Simulation summary

RhZr₂Te₆ in R3̄m, #166
functional: r2SCAN
ΔHf: -0.83 eV atom⁻¹

MoSi₂O₇ in Pnnm, #58
functional: r2SCAN+U
ΔHf: -2.57 eV atom⁻¹